{"formula": "amorphous SiO2 with 4.1 OH/nm²", "case": "RuO4 adsorbed on a full inhibitor layer of HCOOH (bound by HCOOH + OH* → CHO2* + H2O; 4.1 per nm²), 1.45 nm² surface unit cell", "xc": "transition-state theory on optB88-vdW//r2SCAN+rVV10", "remark": "not checked against measurements; one patch of a glass that a learned potential made; the slab has a lower form; with estimated vibrations", "Arrhenius activation energy of molecular desorption at 250 °C [eV]": 0.63, "log10 of the first-order rate constant for molecular desorption in s⁻¹ at 150 °C": 7.8, "log10 of the first-order rate constant for molecular desorption in s⁻¹ at 250 °C": 9.3, "log10 of the first-order rate constant for molecular desorption in s⁻¹ at 350 °C": 10.3}